Calculated properties

| compound | space group | system | functional | remark | result | lab value |
|---|---|---|---|---|---|---|
| lanthanum iridium germanide (LaIr₂Ge₂) | P4/nmm, no. 129 | - | r²SCAN, harmonic | - | top of the phonon spectrum by r2SCAN 263 cm⁻¹; lowest phonon among the waves that double the cell (negative if imaginary) by r2SCAN 37 cm⁻¹; ratio of the lowest phonon gap's upper edge to its lower (1 if there is no gap) by r2SCAN 1.11; root-mean-square displacement of Ge along one axis at 0 K by r2SCAN 0.0381 Å; mean frequency of Ge's vibrations by r2SCAN 190 cm⁻¹; mean force constant of Ge by r2SCAN 167 N/m | - |
| zinc-blende BePo | - | - | DFT (r2SCAN) | - | lattice thermal conductivity along a at 300 K by the Boltzmann equation in r2SCAN 48.78 W/(m K); lattice thermal conductivity along b at 300 K by the Boltzmann equation in r2SCAN 48.78 W/(m K); lattice thermal conductivity along c at 300 K by the Boltzmann equation in r2SCAN 48.78 W/(m K); free path beyond which half of the heat is carried at 300 K by the Boltzmann equation in r2SCAN 151.6 nm; mean lattice thermal conductivity with one isotope of each element at 300 K by the Boltzmann equation in r2SCAN 48.78 W/(m K); share of the heat-carrying phonons' scattering that is by four-phonon collisions at 300 K by the Boltzmann equation in r2SCAN 11.9 % | - |
| GaSiO₃ | I4₁/a, no. 88 | - | hybrid DFT (HSE06) | - | computed band gap 4.42 eV | - |
| silver cadmium aluminum telluride (AgCd₂AlTe₄) | I4̄2m, no. 121 | (110) surface plane | r²SCAN+rVV10 | - | surface energy 0.41 J/m2 | - |
| rubidium lithium zinc telluride (RbLiZnTe₂) | I4̄m2, no. 119 | - | DFT (r2SCAN) | - | electronic permittivity by r2SCAN 5.47 | - |
| ordered MgTe₀.₈S₀.₂ | I4̄, no. 82 | temperature: 300, mass of: Mg, mass: 112.4 | Boltzmann equation in r²SCAN+rVV10, with Mg's mass set to 112.4 | - | share of the lattice thermal conductivity that is tunnelling between modes at 300 K by the Boltzmann equation in r2SCAN, with one element's mass changed 1.63 %; share of the heat-carrying phonons' scattering that is by four-phonon collisions at 300 K by the Boltzmann equation in r2SCAN, with one element's mass changed 13.7 %; free path beyond which half of the heat is carried at 300 K by the Boltzmann equation in r2SCAN, with one element's mass changed 141.5 nm; lattice thermal conductivity along a at 300 K by the Boltzmann equation in r2SCAN, with one element's mass changed 5.75 W/(m K); lattice thermal conductivity along b at 300 K by the Boltzmann equation in r2SCAN, with one element's mass changed 5.75 W/(m K); lattice thermal conductivity along c at 300 K by the Boltzmann equation in r2SCAN, with one element's mass changed 5.12 W/(m K) | - |
| calcium tungsten oxide (Ca₃WO₆) | P2₁/c, no. 14 | - | the Bethe-Salpeter equation (on r²SCAN's bands) | - | binding energy of the lowest singlet exciton by the Bethe-Salpeter equation 1.508 eV; height of the lowest singlet exciton above the lowest triplet 410.4 meV; separation of the lowest singlet from the first that isn't dark 416 meV; height of the first bright exciton above the lowest singlet 420 meV | - |
| intermetallic TmPt₇Sn₂ | I4/mmm, no. 139 | - | DFT (r2SCAN) | - | bulk modulus 176 GPa | - |
| ZnTi₃C₂ MAX phase(0001) slab | - | - | DFT (r2SCAN) | - | surface energy 1.77 J/m2 | - |
| intermetallic Ba₁₁Cd₈Bi₁₄ | C2/m, no. 12 | - | DFT (r2SCAN) | - | density 7.28 g/cm³; energy above competing phases 4 meV/atom; cohesive energy 2.74 eV/atom; states at Fermi level 0.11 per eV per atom | - |
| niobium vanadium silicide (Nb₂V₃Si₄) | P2₁/c, no. 14 | (201̄) surface plane | DFT (r2SCAN) | - | work function 4.37 eV | - |
| MgMoN2 | P63/mmc | temperature: 300 | Boltzmann equation in the hybrid HSE06 | - | mean lattice thermal conductivity at 300 K by the Boltzmann equation in HSE06 59.63 W/(m K); lattice thermal conductivity in its worst direction at 300 K by the Boltzmann equation in HSE06 31.78 W/(m K); ratio of the best direction's lattice thermal conductivity to the worst's at 300 K by the Boltzmann equation in HSE06 2.31; mean width of the phonons, as a share of their frequency, at 300 K by the Boltzmann equation in HSE06 0.44 %; share of the lattice thermal conductivity that is tunnelling between modes at 300 K by the Boltzmann equation in HSE06 0.25 % | - |
| scandium tin oxide (Sc₆Sn₂O) | P3̄m1, no. 164 | (0001) surface plane | DFT (r2SCAN) | - | surface energy 1.08 J/m2 | - |
| calcite-type FeBO₃ | R3̄c, no. 167 | gap: own, wavelength: 1150, thickness: 200 | r²SCAN+U with independent particles and r²SCAN+U's gap, at long wavelengths | - | long-wave refractive index by independent particles 2.16; long-wave birefringence by independent particles 0.076 | refractive index = 2.1 (calcite type, single crystal, at 525 nm) |
| double perovskite MnNiLu₂O₆ | - | - | r²SCAN+U | without scattering by spins | lattice thermal conductivity along a at 300 K by the Boltzmann equation in r2SCAN+U 6.45 W/(m K); lattice thermal conductivity along b at 300 K by the Boltzmann equation in r2SCAN+U 6.79 W/(m K); lattice thermal conductivity along c at 300 K by the Boltzmann equation in r2SCAN+U 6.01 W/(m K); lattice thermal conductivity in its best direction at 300 K by the Boltzmann equation in r2SCAN+U 6.79 W/(m K); mean lattice thermal conductivity with one isotope of each element at 300 K by the Boltzmann equation in r2SCAN+U 6.45 W/(m K) | - |
| CaF2 | Fm-3m | (111) surface | r²SCAN+rVV10 | - | surface energy 0.60 J/m2 | surface energy = 0.45 J/m² ((111) face, 298 K) |
| La2Pt4Ga3 | Cmce | - | DFT (r2SCAN) | - | volume 19.1 Å³/atom | - |
| intermetallic YGa | Cmcm, no. 63 | - | DFT (r2SCAN) | - | density 5.51 g/cm³; energy above competing phases -35 meV/atom; cohesive energy 4.25 eV/atom; states at Fermi level 0.53 per eV per atom | - |
| CaC2-type BaO₂ | - | - | a thermal average over PBEsol's bands (fitted to HSE06's) | - | electrons' conductivity mass on HSE06's bands 0.562 mₑ | - |
| rubidium lithium oxide (RbLiO) | Pnma, no. 62 | - | perturbation theory for the Raman spectrum (r²SCAN, on rev-vdW-DF2's modes) | - | share of the strongest Raman line in the spectrum's area 33 % | - |
| Cu2S | P43212 | - | HSEsol | - | computed band gap 1.62 eV | Cu2S (chalcocite, P21/c): band gap = 1.2 eV (direct) |
| cesium yttrium zinc telluride (CsYZnTe₃) | Cmcm, no. 63 | - | derived from AMSET without the carriers' screening of phonons (r²SCAN's bands fitted to HSE06's, with spin-orbit coupling), and from the phonons' Boltzmann equation (r²SCAN+rVV10) | - | peak figure of merit with electrons at 900 K for the lattice scaled from 300 K 0.88 | - |
| intermetallic Pd₅Al₆ | P3̄m1, no. 164 | - | DFT (r2SCAN) | - | mean linear thermal expansion at 300 K in the full quasi-harmonic approximation by r2SCAN 13.0 10⁻⁶/K; share of the positive part of the expansion at 300 K that modes with a negative Grüneisen parameter cancel, by r2SCAN 0.00 %; mismatch between 21 × 10⁻⁶/K and the mean linear thermal expansion at 300 K by r2SCAN 8.9 10⁻⁶/K | - |
| zirconium gallium carbide (Zr₂GaC) | P6₃/mmc, no. 194 | - | DFT (r2SCAN) | - | density 6.45 g/cm³; energy above competing phases 38 meV/atom; cohesive energy 6.29 eV/atom; states at Fermi level 0.30 per eV per atom | - |